Computed values

According to rev-vdW-DF2, a single Cu_Si defect in the first atomic layer of Ti$_5$Si$_3$(0001) (Si/Ti termination) has a Δz of Cu from the topmost clean-surface atoms (positive outward) of 0.07 angstrom, a Cu displacement from the ideal lattice site of 0.15 angstrom, a shortest d(Cu–Ti) of 2.49 angstrom, a net Bader charge of Cu of -0.94 e and a maximum relaxation distance of any host atom of 0.31 angstrom.